Calculated properties

tetragonal ZrO2, palladium substitutional on zirconium (Pd_Zr) by DD-RSH-CAM => closest palladium–oxygen distance, charge state -1 1.96 Å, displacement of Pd from the lattice site in charge state -1 0.43 Å, closest palladium–oxygen distance, charge state -2 1.94 Å, displacement of Pd from the lattice site in charge state -2 1.07 Å, closest palladium–oxygen distance, charge state -3 2.10 Å, displacement of Pd from the lattice site in charge state -3 0.89 Å
Mo(110) (clean surface), O atom (bonded to C, and to Mo of the surface) of intact adsorbed RuCpEt(CO)2, adsorbate coverage of 0.89 per nm² by RPBE ΔSCF on r²SCAN+rVV10 geometries (remark: not checked against measurements) => core-level O 1s binding-energy shift (relative to O bonded to C in gaseous RuCpEt(CO)2, after adding the adsorbate-free surface's work function) -3.28 eV
gaseous Se(NHMe)2⁺, doublet, cation of: bis(methylamido)selenium by ωB97X-D3(BJ) => shortest central atom–ligand distance d(Se–N) 1.767 Å, longest center-to-ligand Se–N distance 1.785 Å, N–Se–N angle 96 degrees
4H-SiC (P63mc), manganese substitutional on silicon (Mn_Si), 4H polytype, charge -2, spin 5/2, on the hexagonal site of Si, about C3v symmetry, nucleus: Mn with 4 C at 2.06 to 2.07 Å, part of the defect and with the most spin by r²SCAN on HSE06 geometries => ∫(ρ↑ − ρ↓) dV over the atom's Voronoi cell 4.185 electrons
thermal ALD of Rh on Rh(111) from Rh(C2H4)2(acac), then O2, doses: 10 Pa for 2 s then 100 Pa for 10 s, with 5 s purges, acac: acetylacetonate by a mean-field microkinetic model on optB88-vdW//rev-vdW-DF2 (worse than guessing on published processes) (remark: this model missed its lab check; depends on steps whose barriers are unknown; the model has no sink for the precursor's carbon, so any that stays limits growth; no sign that the precursor is stable) => maximum ALD window temperature in a 50–400 °C scan 400 °C
cubic Y2O3 (Ia-3), vacancy–nitrogen defect pair (V_O–N_O), energetically preferred configuration in each charge state by HSE (remark: its two charges lie on unlike sites or axes; not checked against measurements) => (0/+) CTL above the VBM 3.52 eV, pressure derivative of the (+1/0) level position above the valence-band maximum -4 meV/GPa, d[E_C − ε(+1/0)]/dP 33 meV/GPa
perovskite SrTiO3 with 1 Ba for Sr in 4 formula units, (110) film at +2% biaxial strain, space group Pm, pseudocubic axes a ≤ b, single domain at 0 K and fixed strain by r²SCAN+rVV10 with PBEsol's Born charges and ε∞ (remark: this method missed its lab check; for one orientation of the dopants; the cell is polar, so this may be a frozen ferroelectric's response; omits the quantum motion that keeps real SrTiO3 non-polar) => smallest eigenvalue of the static dielectric tensor 39.8, middle principal value of the diagonalised static permittivity tensor 95.9, ε_static (largest eigenvalue) 115
clean (100) surface of TiN, reaction [C5H4N]* + Ru(chd)(CO)3 → [C5H4N]Ru(chd)(CO)2* + CO (Ru(chd)(CO)3 = tricarbonyl(1,3-cyclohexadiene)ruthenium) at a full inhibitor layer of pyridine (bound by pyridine → C5H4N* + ½ H2; 4.5 per nm²), in-plane cell area 1.78 nm², pressure of the gas 10 Pa by transition-state theory on optB88-vdW//r²SCAN+rVV10 (remark: not checked against measurements; from a constrained structure, not a true saddle; its electronic state is in doubt; with estimated vibrations) => log10 of the rate constant from the adsorbed state in s⁻¹ at 250 °C -50.4
dissociation of SiF2⁻ into SiF and F⁻ in the gas phase by ωB97M-V//ωB97X-D3(BJ) (remark: not checked against measurements) => dissociation energy at 0 K 3.53 eV
α-PbO2-structured TiO2 with 2 Al_Ti and 2 Sb_Ti substitutions in 8 formula units, fully optimized lattice, most stable atomic arrangement found by HSE06 on r²SCAN+rVV10 geometries (remark: the same calculation in r2SCAN+rVV10 missed its lab check; these methods wrongly put other TiO2 phases below rutile; the α-PbO2-type cell's phonons weren't tested) => E_rel (rutile reference) 57.2 meV per formula unit
a-Al2O3 with a surface OH coverage of 7.2 per nm², reaction AcOH → OAc* + H* (by O-H scission; AcOH = acetic acid), A = 1.11 nm² per cell by ωB97M-V//r²SCAN+rVV10 (remark: r2SCAN+rVV10 missed its lab check on barriers; one patch of a glass that a learned potential made; the slab has a lower form) => apparent barrier (transition state vs. separated reactants) -1.04 eV
indium gallium oxide (amorphous, 3 In per 1 Ga), O atom (bonded to 1 In and 2 Ga; 1.32 Å from the defect) at interstitial H (charge -1; as a hydroxyl; nearest metals Ga at 2.5 Å, Ga at 2.5 Å, In at 2.5 Å, In at 2.6 Å and In at 2.7 Å) by LAK on r²SCAN geometries (remark: such values missed their lab check; a learned potential made the glass; metals trap two of the electrons, and in HSE06 such forms are almost never as stable as charge +1) => ¹⁷O quadrupolar coupling constant C_Q -3.13 MHz
gas-phase reaction MoO2Br2 + SiF(OSiH3)3 → MoO(OSi(OSiH3)3)Br2F, second reactant: a molecular model of a fluoride; surface modeled: silica by PW6B95-D3(BJ)//ωB97X-D3(BJ) (remark: not checked against measurements; part of the path wasn't followed, so the barrier may be higher) => enthalpy of activation at 298 K (singlet pathway, from separated reactants) 73.1 kJ/mol
H-elimination step cyclo[CH(CH2CH3)CH2CH2CH2CH2]* → cyclo[C(CH2CH3)CH2CH2CH2CH2]* + H* on an Ir(211) slab by optB88-vdW//rev-vdW-DF2 (remark: not checked against measurements) => energy change of the surface reaction, each species adsorbed on its own -0.51 eV
an isolated pair of neutral O and Lu atoms, lowest electronic state found, the interaction energy over the bare nuclei's repulsion by scalar-relativistic r²SCAN (remark: not checked against measurements) => screening function at r = 0.5 Å 0.0508, screening function at r = 0.6 Å 0.0332, screening function at r = 0.7 Å 0.0214, screening function at r = 0.8 Å 0.0136, screening function at r = 0.9 Å 0.00850, screening function at r = 1 Å 0.00522
cubic Sc2O3, sodium in an interstitial position (Na_i) by DD-RSH-CAM => closest sodium–oxygen distance, charge state +1 2.21 Å, closest sodium–oxygen distance, charge state 0 2.19 Å
tetragonal (P42/nmc) HfO2 with Ba on 3.12% of the cation sites and compensating vacancies on 1.56% of the O sites, clamped to the polar phase's (001) plane at +2% biaxial strain, in its own lowest orientation, one quasi-random Hf31BaO63 cell by LDA (remark: not checked against measurements; the tetragonal cell is distorted, and is tetragonal only on average) => min(a_pc, b_pc, c_pc) 4.993 Å, intermediate pseudocubic lattice constant 5.078 Å, max(a_pc, b_pc, c_pc) 5.306 Å
the reaction Al(CH3CH(CH2)CH3)3Cl* + Ti(CH3)Cl2* → Al(CH3CH(CH2)CH3)2Cl* + Ti(CH3CH(CH2)CH3)(CH3)Cl2* on Al-terminated Al3Ti(110) by rev-vdW-DF2 (remark: this method missed its lab check) => activation energy E_a (reference: reactants adsorbed separately) 0.94 eV
InGaZnO4 (amorphous, low density, 5.53 g/cm³), O atom (bonded to 1 In, 1 Ga and 1 Zn; 3.57 Å from the defect) at an O vacancy holding two H (charge 0; as two H on metals; the missing O was bonded to 2 In and 2 Zn; nearest metals In at 2.0 Å, Zn at 2.2 Å, In at 2.3 Å, Zn at 2.5 Å and Zn at 3.5 Å) by LAK on r²SCAN geometries (remark: such values missed their lab check; a learned potential made the glass) => ¹⁷O quadrupolar coupling constant C_Q 3.75 MHz
PtSn4-type IrSn4, after r2SCAN structural relaxation, unit cell with c < a < b by r²SCAN + Boltzmann transport with a constant mean free path (remark: not checked against measurements) => transverse Lorentz-force magnetoresistance Δρ/ρ (mean over three axes, B × MFP = 100 T nm) 3.1 %, transverse Lorentz-force magnetoresistance Δρ/ρ (mean over three axes, B × MFP = 1000 T nm) 59 %, longitudinal orbital MR (three-axis average, field × mean free path = 100 T nm) 1.6 %, longitudinal orbital MR (three-axis average, field × mean free path = 1000 T nm) 24 %
amorphous In-Ga oxide (In:Ga = 1:5), O atom (bonded to 3 Ga; 3.97 Å from the defect) at an O vacancy holding one H (charge -1; as H on metal; the missing O was bonded to 1 In and 3 Ga; nearest metals Ga at 1.5 Å, Ga at 2.1 Å, Ga at 2.1 Å, In at 2.3 Å and In at 3.5 Å) by r²SCAN (remark: not checked against measurements; a learned potential made the glass; metals trap two of the electrons, and in HSE06 such forms are almost never as stable as charge +1; without the cell's charged background, about 0.2 eV higher per unit of positive charge; with the core hole its sign may differ) => initial-state O 1s binding energy relative to the average for oxygen in the defect-free film -0.10 eV, initial-state O 1s core-level shift (CLS) from the same atom's binding energy in the pristine structure -0.07 eV
CHNH surface species on an WSi2(112) slab (tetragonal, Si-terminated) by optB88-vdW//rev-vdW-DF2 (remark: the same calculation in rev-vdW-DF2 missed its lab check) => formation energy w.r.t. CH4(g) + NH3(g) + H2(g) 1.34 eV
HfO2, primary knock-on oxygen atom, monoclinic baddeleyite structure, axes a < b < c, β = 99°, bonded to 4 Hf, 192-atom cell at 0 K, kicked along [1 0.07 0.37], 61° from pointing at a bonded neighbour, on a line that passes 0.9 Å from the O atom 2.8 Å ahead, one trajectory after a recoil of 27.1 eV by RPBE on r²SCAN geometries (remark: not checked against measurements) => trajectory maximum of E_pot − E_pot(perfect crystal) 20.31 eV
a-TiO2 with a surface OH coverage of 4.1 per nm², reaction O-H* + Hf(NMe2)4 → O-Hf(NMe2)3* + HNMe2 (Hf(NMe2)4 = tetrakis(dimethylamido)hafnium) at a full inhibitor layer of 3-hexyne (bound by hexyne + H* → C6H11*; 2.7 per nm²), less one molecule per cell,, A = 1.46 nm² per cell by rev-vdW-DF2//r²SCAN+rVV10 (remark: not checked against measurements; one patch of a glass that a learned potential made) => reaction energy to the adsorbed products, relative to the separated reactants -2.17 eV